{"formula": "Mg2Cd4S2TeSe3", "sg": "C2", "xc": "r2SCAN", "effective mass of electrons [m₀]": 0.26}
{"formula": "(1 1 0)-oriented Y4IrAg3 surface", "sg": "P4/mmm", "case": "7.4 Å film", "xc": "r2SCAN+rVV10", "density of states within about 0.2 eV of the Fermi energy [states/eV per atom]": 0.754}
{"formula": "TaPd2Zn", "case": "thin (110)-oriented layer, about 8 Å thick, with Pt for the outermost Pd", "xc": "PBEsol", "mean nearest-neighbor separation [Å]": 2.672, "geometric thickness (center to center of the outermost atoms) [Å]": 6.311, "distance from a substituted site to the nearest host atom in the film [Å]": 2.653}
{"formula": "(1 0 0)-oriented Zr2AuGe2 surface", "sg": "P4/mbm", "case": "6.8 Å film", "xc": "HISS", "density of states within about 0.2 eV of the Fermi energy [states/eV per atom]": 0.608}
{"formula": "(10-10)-oriented Ru5Ir surface", "sg": "P-62m", "case": "12.1 Å film", "xc": "r2SCAN", "calculated E_g [eV]": 0.00}
{"formula": "SrPt2GaAl", "sg": "I-4m2", "case": "Cu substituting for Pt, 1 in 10", "xc": "r2SCAN", "substitution energy [eV]": 1.82}
{"formula": "FeRuCo4Ga8", "sg": "P4/mmm", "xc": "PET-OMat-S (machine-learned potential)", "cell volume per atom [Å³/atom]": 13.7}
{"formula": "Ga5BAs6", "sg": "P1", "case": "Si on the B site, 1 in 4", "xc": "HSE06", "calculated max. energy gap near E_F [eV]": 0.627, "calculated gap between the highest occupied and lowest unoccupied levels [eV]": 0.000}